DFT (PBE) gives AlGa₅N₆ in P3m1, trigonal an average volume per atom of 11.6 Å3/atom.
MACE-MPA-0 (machine-learned potential) predicts that AlGaIn₂O₆ in R3, rhombohedral has an average volume per atom of 11.0 Å3/atom.
DFT (PBEsol) predicts that FeIrNi in Imm2 (remark: not the ground state; doubtful) has an average volume per atom of 11.5 Å3/atom.
rev-vdW-DF2 predicts that GeSn₂C₂ in Imm2, orthorhombic (at 1.5 GPa) has an average volume per atom of 17.1 Å3/atom.